{"compound": "Ag1 Al4 Si3 Sr2", "space_group": "No. 115", "method": "r2SCAN", "volume-normalised absorption cross-section of a small spherical particle in water over 400–700 nm [μm²/μm³]": 13, "volume-normalised absorption cross-section of a small spherical particle in water over 700–1350 nm [μm²/μm³]": 4.8}
{"compound": "Ag1 Bi1 Te2", "space_group": "No. 166", "method": "r²SCAN+rVV10", "volume-normalised absorption cross-section of a small spherical particle in water over 400–700 nm [μm²/μm³]": 5.3, "volume-normalised absorption cross-section of a small spherical particle in water over 700–1350 nm [μm²/μm³]": 0.35}
{"compound": "Ga3 Ni2 Sr1", "space_group": "No. 63", "method": "r2SCAN", "volume-normalised absorption cross-section of a small spherical particle in water over 400–700 nm [μm²/μm³]": 17, "volume-normalised absorption cross-section of a small spherical particle in water over 700–1350 nm [μm²/μm³]": 7.2}
{"compound": "Al1 La8 Mg2", "space_group": "No. 12", "method": "r2SCAN", "volume-normalised absorption cross-section of a small spherical particle in water over 400–700 nm [μm²/μm³]": 16, "volume-normalised absorption cross-section of a small spherical particle in water over 700–1350 nm [μm²/μm³]": 4.0}